Computed values

Calculations on vacancy-mediated migration of tantalum in TiRu (#221) (on Ti's site, paired with a vacancy of Ti, rich limits set by the pure elements or spontaneous vacancies, ignoring other compounds) with r2SCAN (remark: this method missed its lab check; diffusion in real samples may be far faster) yield an E$_a$ for diffusion, equilibrium c$_v$, Ru-rich of 5.40 eV and an E$_a$ for diffusion, equilibrium c$_v$, Ti-rich of 7.10 eV.
With RPBE on r2SCAN geometries, we obtain for vacancy-mediated migration of chromium in ZrSi$_2$ (zirconium disilicide) (#63) (on Zr's site, paired with a vacancy of Zr, axes c < a < b, rich limits set by the pure elements or spontaneous vacancies, ignoring other compounds) (remark: the same calculation in r2SCAN missed its lab check; may not be converged with the cell's size; an upper bound; diffusion in real samples may be far faster) an E$_a$ for diffusion, equilibrium c$_v$, Zr-rich of 6.79 eV and an E$_a$ for diffusion, equilibrium c$_v$, Si-rich of 5.13 eV.
With optB86b-vdW on r2SCAN geometries, we obtain for vacancy-mediated migration of nickel in MoP (molybdenum phosphide) (#187) (on P's site, paired with a vacancy of P, rich limits set by the pure elements or spontaneous vacancies, ignoring other compounds) (remark: the same calculation in r2SCAN missed its lab check; an upper bound; diffusion in real samples may be far faster) an E$_a$ for diffusion, equilibrium c$_v$, Mo-rich of 3.60 eV and an E$_a$ for diffusion, equilibrium c$_v$, P-rich of 4.97 eV.
Calculations on vacancy-mediated migration of scandium in W (tungsten) (#223) (on W's site, paired with a vacancy of W) with r2SCAN (remark: this method missed its lab check on differences between solutes) yield a diffusion activation energy at the equilibrium vacancy concentration of 6.67 eV and a Q at fixed vacancy concentration of 2.91 eV.
With r2SCAN, we obtain for vacancy-mediated migration of zinc in NbSi$_2$ (niobium disilicide) (#180) (on Si's site, paired with a vacancy of Si, rich limits set by the pure elements or spontaneous vacancies, ignoring other compounds) (remark: this method missed its lab check; diffusion in real samples may be far faster) an E$_a$ for diffusion, equilibrium c$_v$, Nb-rich of 2.46 eV and an E$_a$ for diffusion, equilibrium c$_v$, Si-rich of 3.26 eV.
With optB86b-vdW on r2SCAN geometries, we obtain for Sc migration by the vacancy mechanism in RhSi (Pnma) (on Rh's site, paired with a vacancy of Rh, axes b < a < c, rich limits set by the pure elements or spontaneous vacancies, ignoring other compounds) (remark: the same calculation in r2SCAN missed its lab check; an upper bound; diffusion in real samples may be far faster) an E$_a$ for diffusion, equilibrium c$_v$, Rh-rich of 5.25 eV and an E$_a$ for diffusion, equilibrium c$_v$, Si-rich of 3.68 eV.
With PBEsol on r2SCAN geometries, we obtain for vacancy-mediated migration of yttrium in NiAl (nickel monoaluminide) (#221) (on Al's site, paired with a vacancy of Al, rich limits set by the pure elements or spontaneous vacancies, ignoring other compounds) (remark: the same calculation in r2SCAN missed its lab check; diffusion in real samples may be far faster) an E$_a$ for diffusion, equilibrium c$_v$, Ni-rich of 2.45 eV and an E$_a$ for diffusion, equilibrium c$_v$, Al-rich of 3.57 eV.
Calculations on Hf migration by the vacancy mechanism in Ni2Si (Pnma) (on Ni's site, paired with a vacancy of Ni, axes b < a < c, rich limits set by the pure elements or spontaneous vacancies, ignoring other compounds) with optB86b-vdW on r2SCAN geometries (remark: the same calculation in r2SCAN missed its lab check; diffusion in real samples may be far faster) yield an E$_a$ for diffusion, equilibrium c$_v$, Ni-rich of 2.63 eV and an E$_a$ for diffusion, equilibrium c$_v$, Si-rich of 1.82 eV.
Calculations on Ge migration by the vacancy mechanism in NbN (P-6m2) (on N's site, paired with a vacancy of N, rich limits set by the pure elements or spontaneous vacancies, ignoring other compounds) with r2SCAN (remark: this method missed its lab check; a structure wasn't relaxed in its final electronic state; diffusion in real samples may be far faster) yield an E$_a$ for diffusion, equilibrium c$_v$, Nb-rich of 5.62 eV and an E$_a$ for diffusion, equilibrium c$_v$, N-rich of 8.28 eV.
With RPBE on r2SCAN geometries, we obtain for vacancy-mediated migration of yttrium in TiB$_2$ (titanium diboride) (#191) (on Ti's site, paired with a vacancy of Ti, rich limits set by the pure elements or spontaneous vacancies, ignoring other compounds) (remark: the same calculation in r2SCAN missed its lab check; may not be converged with the cell's size; diffusion in real samples may be far faster) an E$_a$ for diffusion, equilibrium c$_v$, Ti-rich of 10.59 eV and an E$_a$ for diffusion, equilibrium c$_v$, B-rich of 7.48 eV.
With r2SCAN, we obtain for vacancy-mediated migration of silver in AlSc (#221) (on Al's site, paired with a vacancy of Al, rich limits set by the pure elements or spontaneous vacancies, ignoring other compounds) (remark: this method missed its lab check; the whole cell distorts, so it may depend on the cell's size; an upper bound; diffusion in real samples may be far faster) an E$_a$ for diffusion, equilibrium c$_v$, Sc-rich of 3.18 eV and an E$_a$ for diffusion, equilibrium c$_v$, Al-rich of 4.17 eV.
With optB86b-vdW on r2SCAN geometries, we obtain for vacancy-mediated migration of tantalum in AlOs (#221) (starting from Ta on Os's site and a vacancy of Os, whose lowest pair has Ta moved to Al's site, rich limits set by the pure elements or spontaneous vacancies, ignoring other compounds) (remark: the same calculation in r2SCAN missed its lab check; an upper bound; diffusion in real samples may be far faster) an E$_a$ for diffusion, equilibrium c$_v$, Os-rich of 3.92 eV and an E$_a$ for diffusion, equilibrium c$_v$, Al-rich of 3.18 eV.